Calculated properties

formula & space group & theory & mean free path of electrons at 300 K in r2SCAN [nm] \\
\hline
Sc8ZrN6 & R-3 & phonons alone in r²SCAN, at 300 K & 8.7 \\
LiC₈ & #191 & phonons alone in r²SCAN, at 300 K & 40.2 \\
HfTa9Nb2C6 & P31m & phonons alone in r²SCAN, at 300 K & 15.0 \\
hafnium digermanide & #70 & phonons alone in r²SCAN, at 300 K & 9.6 \\
DySb & Fm-3m & phonons alone in r²SCAN, at 300 K & 32.6 \\
Sc₃ZnAl₇Ge & #2 & phonons alone in r²SCAN, at 300 K & 13.8 \\
ScZrN2 & R-3m & phonons alone in r²SCAN, at 300 K & 8.1 \\
MgHfGa₂ & #123 & phonons alone in r²SCAN, at 300 K & 14.0 \\
Hf₃CuBe₂Ge₃ & #189 & phonons alone in r²SCAN, at 300 K & 10.6 \\
YTe₂S & #63 & phonons alone in r²SCAN, at 300 K & 11.9 \\
Cu2ZnAl & P-3m1 & phonons alone in r²SCAN, at 300 K & 21.2 \\
Lu₃MgCu₄Sn₄ & #215 & phonons alone in r²SCAN, at 300 K & 11.0 \\